First-principles data

With r²SCAN+U, we obtain for Co$_{2}$ScSnO$_{6}$ (R3) (remark: without LO-TO splitting) a maximum zone-center phonon frequency (no LO-TO splitting) of 675 cm^-1. Calculations on SrGa$_{2}$S$_{4}$ (Cccm) with r²SCAN (remark: without LO-TO splitting) yield a maximum zone-center phonon frequency (no LO-TO splitting) of 406 cm^-1. Calculations on C$_{10}$H$_{22}$MgO$_{2}$ (C2/c) with r²SCAN+rVV10 (remark: without LO-TO splitting) yield a maximum zone-center phonon frequency (no LO-TO splitting) of 3119 cm^-1. With r²SCAN, we obtain for BaZrF6 (Cmme) (remark: has imaginary modes; without LO-TO splitting) a maximum zone-center phonon frequency (no LO-TO splitting) of 555 cm^-1.